HSE06 hybrid DFT run on wurtzite gallium nitride (P6_3mc, #186), iron–scandium defect pair (Fe_Ga–Sc_Ga), charge +1, spin 2, about C1 symmetry, nucleus: Ga with 4 N at 1.92 to 1.97 Å, 3.24 Å from the atom with the most spin finished: ⁶⁹Ga nuclear quadrupole coupling eQV_zz/h = 14.8 MHz, quadrupolar asymmetry parameter η_Q = 0.54, N↑ − N↓ in the atom's Voronoi cell = 0.014 electrons, local s-channel spin population (PAW-sphere projection) = 0.004 electrons, p-projected spin magnetization within the atom's PAW sphere = 0.010 electrons, d-projected spin magnetization within the atom's PAW sphere = 0.002 electrons